Computed values

Compound  Space group  Functional  Remark  Highest zone-center phonon [cm-1]
tetragonal Ca2LiGa3Al4  P-4m2  DFT (PBEsol)  without LO-TO splitting  421
trigonal Mg3Cd2ZnTe6  P3m1  DFT (PBEsol)  without LO-TO splitting  277
trigonal SrSnTeO6  P312  DFT (PBEsol)  without LO-TO splitting  665
tetragonal Y3CoZn2  P4/mmm  MACE-MPA-0 (machine-learned potential)  without LO-TO splitting  157
trigonal CdB2C8N8  P-3m1  PET-MAD-S 1.6+D3(BJ) (machine-learned potential)  without LO-TO splitting  2194
Zr2Co2Cu  Immm  PET-OMat-S (machine-learned potential)  without LO-TO splitting  255
B2 RuGa  Pm-3m  optB88-vdW  without LO-TO splitting  205
tetragonal ordered Sn0.5Ge1.5C3  I-4m2  GFN1-xTB (tight binding)  without LO-TO splitting  901
rhombohedral KBiZr2O6  R3  MACE-MPA-0 (machine-learned potential)  without LO-TO splitting  728
orthorhombic Fr4AgBr3  Cmmm  DFT (PBEsol)  without LO-TO splitting  77
monoclinic ordered CuGaS1.5Te0.5  C2  MACE-MPA-0 (machine-learned potential)  without LO-TO splitting  299
Fe6IrAl  R-3m  DFT (PBEsol)  without LO-TO splitting  354